- rhombohedral MoS₂ (0001)/cubic AlAs (110) heterojunction: r2SCAN+rVV10 with HSE06 band edges valence band offset ΔE_v (positive if lower in AlAs) 0.05 eV, conduction band offset ΔE_c (positive if lower in AlAs) -0.52 eV
- HfSi₂ contact to Si (111), with Al segregation: DFT-r2SCAN specific interfacial energy 1.19 J m⁻²
- R-3m KPrS2(10-11) on Cc Cu2SiSe3(010): r2SCAN+rVV10 with HSE06 band edges (remark: 4f levels left out) valence band offset ΔE_v (positive if lower in Cu₂SiSe₃) -1.00 eV, conduction band offset ΔE_c (positive if lower in Cu₂SiSe₃) 0.66 eV
- cubic SrTe (100) deposited on rhombohedral AlF₃ (101̄4): r2SCAN+rVV10 separation work 0.64 J m⁻², shortest interatomic distance across the interface 2.35 Å, interfacial dipole energy -2.19 eV
- hexagonal La (0001) on a cubic GaAs (110) substrate: r2SCAN+rVV10 with HSE06 band edges (remark: this method failed a lab check: a barrier's change between two metals on one substrate) Schottky barrier Φ_n 0.54 eV, Schottky barrier Φ_p 0.77 eV
- Pnma LaBO3(101) on I4/mmm Ca4Sb2O(001): r2SCAN+rVV10 separation work 0.78 J m⁻², shortest interatomic distance across the interface 2.28 Å, interfacial dipole energy -1.73 eV
- LaGe contact to Si (111): r2SCAN with HSE06 band edges Schottky barrier Φ_n 0.25 eV, Schottky barrier Φ_p 0.87 eV
- monoclinic ZrO₂ (110) deposited on rhombohedral LiNbO₃ (112̄0): r2SCAN+rVV10 separation work 2.11 J m⁻², shortest interatomic distance across the interface 1.93 Å, interfacial dipole energy -0.91 eV
- cubic AcH₂ (110) on a cubic MgAl₂O₄ (110) substrate: r2SCAN+rVV10 with HSE06 band edges (remark: this method failed a lab check: a barrier's change between two metals on one substrate) Schottky barrier Φ_n 2.03 eV, Schottky barrier Φ_p 5.24 eV
- Ca3W on amorphous HfO2: DFT-r2SCAN (remark: a learned potential made the glass) vacuum work function of the electrode cleaved from the insulator 2.829 eV
- Fd-3m LaMg2(111) on R3m MoS2(0001): r2SCAN+rVV10 (remark: this method failed a lab check: work of separation) separation work 1.42 J m⁻²
- Mo2B on ZnO(10-10): DFT-r2SCAN specific interfacial energy 1.87 J m⁻²
- hexagonal Hf (101̄1) deposited on cubic PbSe (100): r2SCAN+rVV10 (remark: this method failed a lab check: work of separation) separation work 2.71 J m⁻²
- Al contact to GaSb (001): r2SCAN with HSE06 band edges (remark: this method failed a lab check: a barrier's change between two contacts on one III–V crystal; this method failed a lab check: a barrier's change between two nitrides or other such compounds on Si or Ge) Schottky barrier Φ_n 0.35 eV, Schottky barrier Φ_p 0.18 eV [experimental value: Al on GaSb: Schottky barrier for electrons 0.6 eV (300 K, n-type, highest reported value)]
- R3m InSe(0001) on Pmc21 AlInN2(110) [wurtzite (10-10)]: r2SCAN+rVV10 with HSE06 band edges valence band offset ΔE_v (positive if lower in AlInN₂) 0.16 eV, conduction band offset ΔE_c (positive if lower in AlInN₂) -1.23 eV
- InP/In₀.₅₆₂₅Al₀.₄₃₇₅As₀.₈₁₂₅P₀.₁₈₇₅ heterostructure on InP(001): HSE06 + SOC conduction band offset ΔE_c (positive if lower in InP) 0.219 eV, valence band offset ΔE_v (positive if lower in In₀.₅₆₂₅Al₀.₄₃₇₅As₀.₈₁₂₅P₀.₁₈₇₅) -0.154 eV, calculated bandgap of InP 1.384 eV, calculated bandgap of In₀.₅₆₂₅Al₀.₄₃₇₅As₀.₈₁₂₅P₀.₁₈₇₅ 1.449 eV
- Pt (001) coating on corundum-structured Ga₂O₃ (011̄2): r2SCAN+rVV10 (remark: this method failed a lab check: a work of adhesion's change between two substrates) ideal work of separation (W_sep) 1.69 J m⁻², adhesion energy W_ad (capped at twice the metal's surface energy) 1.69 J m⁻², wetting angle θ 109 degrees
- monoclinic TiO (001) deposited on D0a TaNi₃ (010): r2SCAN+rVV10 separation work 3.74 J m⁻², shortest interatomic distance across the interface 2.04 Å, work function difference (TiO minus TaNi₃) -1.93 eV
- trigonal Ac₂O₃ (0001) deposited on cubic HfO₂ (111): r2SCAN+rVV10 separation work 1.23 J m⁻², shortest interatomic distance across the interface 1.96 Å, interfacial dipole energy -0.65 eV
- LaPt₂ contact to AlGaN₂ (0001̄): DFT-r2SCAN specific interfacial energy 1.50 J m⁻²
- Al0.6875Ga0.3125As/Al0.875Ga0.125As0.6875Sb0.3125 on GaAs(110): HSE06 + SOC conduction band offset ΔE_c (positive if lower in Al₀.₆₈₇₅Ga₀.₃₁₂₅As) -0.308 eV, valence band offset ΔE_v (positive if lower in Al₀.₈₇₅Ga₀.₁₂₅As₀.₆₈₇₅Sb₀.₃₁₂₅) -0.505 eV, calculated bandgap of Al₀.₆₈₇₅Ga₀.₃₁₂₅As 1.950 eV, calculated bandgap of Al₀.₈₇₅Ga₀.₁₂₅As₀.₆₈₇₅Sb₀.₃₁₂₅ 1.137 eV
- 1L-ZrSe₃/1L-GaS: r2SCAN+rVV10 with HSE06 band edges (remark: this method failed a lab check: barrier for holes) valence band offset ΔE_v (positive if lower in ZrSe₃) -1.043 eV
- cubic CuI (110) deposited on cubic CdSe (110): r2SCAN+rVV10 separation work 0.72 J m⁻², shortest interatomic distance across the interface 2.36 Å, dipole at the interface -0.04 eV
- cubic CdSe (100) deposited on tetragonal Ga₂Te₅ (121): r2SCAN+rVV10 separation work 0.40 J m⁻², shortest interatomic distance across the interface 2.49 Å, interfacial dipole energy -0.11 eV